First-principles data

scission of the germanium–oxygen bond in GeF₃-OSiH₃ (a molecular model for the oxide of SiGe) by H₃PO₄ in water, 3 additional explicit H₂O, etchant at 1 mol L⁻¹, associative reaction path by PBE0-D3(BJ)/SMD//B3LYP-D4 (remark: this method missed its lab check) → relative free energy ΔG of the Ge–O bond-breaking transition state TS5 at 25 °C (separated reactants taken as zero) 3.4 kJ mol⁻¹, free energy of the product complex with respect to the isolated reactants at 25 °C -19.3 kJ mol⁻¹
the aqueous oxidation of the Ga-As bond of GaCl2(H2O)-AsH2 (a cluster model of GaAs) by Br2, 3 further explicit waters, etchant at 1 mol/L, multistep oxidation by ωB97M-V/SMD//B3LYP-D4 (remark: this method missed its lab check; in ωB97M-V/SMD it lies below a neighboring minimum, so is no barrier from that side; includes the metal's uptake of water; the metal may hold too few waters) → TS5 Gibbs free energy w.r.t. reactants at infinite separation (H transfer, 25 °C) -125.1 kJ mol⁻¹
H₃PO₄-promoted Si–N bond cleavage by H2O in aqueous solution at a Si(OH)-NH corner of the silicon nitride model cage Si₄(NH)₆ (H on the other corners), 3 additional explicit H₂O, etchant at 1 mol L⁻¹, associative reaction path by PBE0-D3(BJ)/SMD//B3LYP-D4 (remark: this method missed its lab check; the vibrations don't confirm a saddle) → relative free energy ΔG of the Si–O bond-breaking transition state TS5 at 25 °C (separated reactants taken as zero) -4.2 kJ mol⁻¹
aqueous Si-O scission with the HF/H₃O⁺ pair as the etchant (Si(OSiH₃)₂(OH)-OH cluster for SiO₂), 3 additional explicit water molecules, 1 M preassociated etchant, associative pathway by ωB97M-V/C-PCM//B3LYP-D4 (remark: this method missed its lab check) → relative free energy ΔG of the Si–O bond-breaking transition state TS5 at 25 °C (separated reactants taken as zero) 28.4 kJ mol⁻¹, free energy of the product complex with respect to the isolated reactants at 25 °C -3.2 kJ mol⁻¹
scission of the germanium–oxygen bond in GeF₃-OSiH₃ (a molecular model for the oxide of SiGe) by HF in water, 3 additional explicit H₂O, etchant at 1 mol L⁻¹, associative reaction path by ωB97M-V/C-PCM//B3LYP-D4 (remark: this method missed its lab check) → relative free energy ΔG of the Ge–O bond-breaking transition state TS5 at 25 °C (separated reactants taken as zero) -0.2 kJ mol⁻¹, free energy of the product complex with respect to the isolated reactants at 25 °C -44.2 kJ mol⁻¹
aqueous-phase rupture of the Si–O linkage by HF in SiF₃-OAs(OH)₂ (a cluster mimicking oxide doped with arsenic), 3 additional explicit H₂O, etchant at 1 mol L⁻¹, associative reaction path by ωB97M-V/SMD//B3LYP-D4 (remark: this method missed its lab check) → relative free energy ΔG of the Si–O bond-breaking transition state TS5 at 25 °C (separated reactants taken as zero) 14.0 kJ mol⁻¹, free energy of the product complex with respect to the isolated reactants at 25 °C -17.1 kJ mol⁻¹
rupture of the Si–O linkage of SiF₃-OSi(OH)₃ (a molecular model of SiO₂) in water on attack by HO₂⁻ (whose O–O linkage stays intact), 3 additional explicit H₂O, etchant at 1 mol L⁻¹, associative reaction path by ωB97M-V/SMD//B3LYP-D4 (remark: this method missed its lab check; the vibrations don't confirm a saddle) → TS5 Gibbs free energy w.r.t. reactants at infinite separation (H transfer, 25 °C) -23.3 kJ mol⁻¹
Ge–Si bond cleavage in Ge(SiH₃)F₂-SiH₃ (a cluster model of SiGe) by HF₂⁻ in aqueous solution, 3 additional explicit H₂O, etchant at 1 mol L⁻¹, associative reaction path by ωB97M-V/SMD//B3LYP-D4 (remark: this method missed its lab check; in ωB97M-V/SMD it lies below a neighboring minimum, so is no barrier from that side) → Gibbs free energy of the fifth transition state (2 H transfers) relative to the separated reactants at 25 °C 124.7 kJ mol⁻¹
breaking of the Si-N bond by OH⁻(aq) in SiN_x modeled as the cluster Si(NH₂)(OH)₂-NH₂, 3 additional explicit H₂O, etchant at 1 mol L⁻¹, associative reaction path by PBE0-D3(BJ)/SMD//B3LYP-D4 (remark: this method missed its lab check; in ωB97M-V/SMD it lies below a neighboring minimum, so is no barrier from that side) → TS5 Gibbs free energy w.r.t. reactants at infinite separation (H transfer, 25 °C) 9.0 kJ mol⁻¹, Gibbs energy ΔG of transition state 6 (silicon–nitrogen bond cleavage) at 25 °C referenced to the reactants at infinite separation 10.5 kJ mol⁻¹
breaking of the Si-N bond by NH₂O⁻(aq) in SiN_x modeled as the cluster Si(NH₂)₂F-NHSiH₃, 3 additional explicit H₂O, etchant at 1 mol L⁻¹, associative reaction path by ωB97M-V/C-PCM//B3LYP-D4 (remark: this method missed its lab check; in ωB97M-V/SMD it lies below a neighboring minimum, so is no barrier from that side; the vibrations don't confirm a saddle) → relative free energy ΔG of the Si–N bond-breaking transition state TS5 at 25 °C (separated reactants taken as zero) 30.8 kJ mol⁻¹
the aqueous cleavage of the Hf-O bond of Hf(OH)2F-OHf(OH)3 (a cluster model of HfO2) by H2O2 (keeping its O-O bond), 3 further explicit waters, etchant at 1 mol/L, a path on which the metal first binds the new group by ωB97M-V/C-PCM//B3LYP-D4 (remark: this method missed its lab check; includes the metal's uptake of water; the metal may hold too few waters; forms with a further bridge, which can be much lower, were left out) → relative free energy ΔG of the Hf–O bond-breaking transition state TS5 at 25 °C (separated reactants taken as zero) -95.2 kJ mol⁻¹, free energy of the product complex with respect to the isolated reactants at 25 °C -92.7 kJ mol⁻¹
the aqueous cleavage of the Si-N bond of Si(NH2)2F-NHSiH3 (a cluster model of silicon nitride) by H2O2 (keeping its O-O bond), 3 further explicit waters, etchant at 1 mol/L, associative path by r2SCAN-D4/SMD//B3LYP-D4 (remark: this method missed its lab check) → Gibbs energy of the fifth transition state relative to the separated reactants (Si-O forms, 25 °C) 13.8 kJ/mol, Gibbs free energy of the fifth intermediate (adduct) relative to the separated reactants at 25 °C -44.0 kJ mol⁻¹, relative free energy ΔG of the adduct intermediate Int6 at 25 °C with the separated reactants taken as zero -24.6 kJ mol⁻¹, Gibbs energy of the seventh transition state relative to the separated reactants (H transfer, 25 °C) -11.1 kJ/mol, G(Int7, adduct) − G(separated reactants) at 25 °C -15.6 kJ mol⁻¹, Gibbs energy of the eighth transition state relative to the separated reactants (Si-N breaks, 25 °C) -5.7 kJ/mol
Si-Si bond oxidation in an aqueous medium with HO₂⁻ as the oxidant (silicon represented by a SiF₃-SiH₃ cluster), with 3 extra water molecules treated explicitly, 1 mol L⁻¹ etchant, oxidation via a multistep mechanism by DLPNO-CCSD(T)/CBS//B3LYP-D4 plus ωB97M-V/SMD solvation (remark: this method missed its lab check) → Gibbs energy of the fifth transition state relative to the separated reactants (Si-O forms, Si-Si breaks, O-O breaks and H transfer, 25 °C) -24.9 kJ/mol, free energy of the product complex with respect to the isolated reactants at 25 °C -613.7 kJ mol⁻¹
HF-induced splitting of the Si–N bond in a water-solvated silicon nitride cluster (Si(NH₂)₂F-NHSiH₃), 4 additional explicit H₂O, etchant at 1 mol L⁻¹, associative reaction path by ωB97M-V/SMD//B3LYP-D4 (remark: this method missed its lab check; a structure keeps a stray imaginary mode; the vibrations don't confirm a saddle) → TS5 Gibbs free energy w.r.t. reactants at infinite separation (H transfer, 25 °C) -24.8 kJ mol⁻¹
rupture of the Si–N linkage of Si(NH₂)F₂–NHSiH₃ (a molecular model of silicon nitride) on reaction with the F⁻ ion in water, 3 additional explicit H₂O, etchant at 1 mol L⁻¹, associative reaction path by r2SCAN-D4/SMD//B3LYP-D4 (remark: this method missed its lab check; in ωB97M-V/SMD it lies below a neighboring minimum, so is no barrier from that side) → TS5 Gibbs free energy w.r.t. reactants at infinite separation (H transfer, 25 °C) -10.1 kJ mol⁻¹
Si–N bond-breaking reaction of Si(NH₂)₂F-NHSiH₃ (a cluster representing silicon nitride) with HF and acetic acid in water, 3 additional explicit water molecules, 1 M preassociated etchant, associative pathway by r2SCAN-D4/SMD//B3LYP-D4 (remark: this method missed its lab check) → TS5 Gibbs free energy w.r.t. reactants at infinite separation (H transfer, 25 °C) -93.1 kJ mol⁻¹, Gibbs free energy of the fifth intermediate (adduct) relative to the separated reactants at 25 °C -107.7 kJ mol⁻¹, Gibbs energy ΔG of transition state 6 (silicon–nitrogen bond cleavage) at 25 °C referenced to the reactants at infinite separation -86.0 kJ mol⁻¹, free energy of the product complex with respect to the isolated reactants at 25 °C -106.0 kJ mol⁻¹
aqueous Si–N hydrolysis (cluster: Si(NH₂)₃-NHSi(CH₃)₃, model for: SiCN, reagent: H2O, assisting species: H₃PO₄), 3 additional explicit H₂O, etchant at 1 mol L⁻¹, associative reaction path by ωB97M-V/C-PCM//B3LYP-D4 (remark: this method missed its lab check; the vibrations don't confirm a saddle) → TS5 Gibbs free energy w.r.t. reactants at infinite separation (H transfer, 25 °C) 18.0 kJ mol⁻¹
the aqueous cleavage of the Si-N bond of Si(NHSiH3)F2-NHSiH3 (a cluster model of silicon nitride) by HF with H3O⁺, 3 further explicit waters, etchant at 1 mol/L, its parts already together, associative path by ωB97M-V/C-PCM//B3LYP-D4 (remark: this method missed its lab check) → TS5 Gibbs free energy w.r.t. reactants at infinite separation (H transfer, 25 °C) -66.8 kJ mol⁻¹, Gibbs free energy of the fifth intermediate (adduct) relative to the separated reactants at 25 °C -70.1 kJ mol⁻¹, Gibbs energy ΔG of transition state 6 (silicon–nitrogen bond cleavage) at 25 °C referenced to the reactants at infinite separation -15.7 kJ mol⁻¹, free energy of the product complex with respect to the isolated reactants at 25 °C -87.9 kJ mol⁻¹
H₃PO₄-induced splitting of the Si–N bond in a water-solvated silicon nitride cluster (Si(NH₂)₂F-NHSiH₃), 6 additional explicit H₂O, etchant at 1 mol L⁻¹, associative reaction path by LC-ωPBE-D3(BJ)/SMD//B3LYP-D4 (remark: this method missed its lab check; in ωB97M-V/SMD it lies below a neighboring minimum, so is no barrier from that side) → TS5 Gibbs free energy w.r.t. reactants at infinite separation (H transfer, 25 °C) -90.4 kJ mol⁻¹
aqueous Si–N bond cleavage in Si(NH₂)₃-NHSiH₃ (Si3N4 cluster model) by H2O with the assistance of H₃PO₄, 3 additional explicit H₂O, etchant at 1 mol L⁻¹, associative reaction path by r2SCAN-D4/SMD//B3LYP-D4 (remark: this method missed its lab check) → TS5 Gibbs free energy w.r.t. reactants at infinite separation (H transfer, 25 °C) -42.9 kJ mol⁻¹, Gibbs free energy of the fifth intermediate (adduct) relative to the separated reactants at 25 °C -49.3 kJ mol⁻¹, Gibbs energy ΔG of transition state 6 (silicon–nitrogen bond cleavage) at 25 °C referenced to the reactants at infinite separation -25.8 kJ mol⁻¹, free energy of the product complex with respect to the isolated reactants at 25 °C -127.8 kJ mol⁻¹
wet-etch step in which aqueous F⁻ breaks the Si-O bond of the SiO₂ cluster model Si(OH)F₂-OSiH₃, 6 additional explicit H₂O, etchant at 1 mol L⁻¹, associative reaction path by r2SCAN-D4/SMD//B3LYP-D4 (remark: this method missed its lab check) → relative free energy ΔG of the Si–O bond-breaking transition state TS5 at 25 °C (separated reactants taken as zero) 20.3 kJ mol⁻¹, free energy of the product complex with respect to the isolated reactants at 25 °C -17.3 kJ mol⁻¹
aqueous cleavage of the Si-O bond of SiF3-OGe(OH)3 (a cluster model of SiGe's oxide) by water (helped by H3PO4), 3 additional explicit H₂O, etchant at 1 mol L⁻¹, associative reaction path by r2SCAN-D4/SMD//B3LYP-D4 (remark: this method missed its lab check; in ωB97M-V/SMD it lies below a neighboring minimum, so is no barrier from that side) → TS5 Gibbs free energy w.r.t. reactants at infinite separation (H transfer, 25 °C) 16.2 kJ mol⁻¹, Gibbs energy ΔG of transition state 6 (silicon–oxygen bond cleavage) at 25 °C referenced to the reactants at infinite separation 20.6 kJ mol⁻¹
breaking of the Si-N bond by H₂PO₄⁻(aq) in SiN_x modeled as the cluster SiF₃-N(SiH₃)₂, 3 additional explicit H₂O, etchant at 1 mol L⁻¹, associative reaction path by ωB97M-V/C-PCM//B3LYP-D4 (remark: this method missed its lab check; the vibrations don't confirm a saddle) → TS5 Gibbs free energy w.r.t. reactants at infinite separation (H transfer, 25 °C) -13.8 kJ mol⁻¹
Si-N hydrolysis in Si(NH₂)₃-NHSiH₃ (SiN cluster model, aqueous, ethylenediamine-assisted), 3 additional explicit H₂O, etchant at 1 mol L⁻¹, associative reaction path by r2SCAN-D4/SMD//B3LYP-D4 (remark: this method missed its lab check; in ωB97M-V/SMD it lies below a neighboring minimum, so is no barrier from that side) → TS5 Gibbs free energy w.r.t. reactants at infinite separation (H transfer, 25 °C) 27.8 kJ mol⁻¹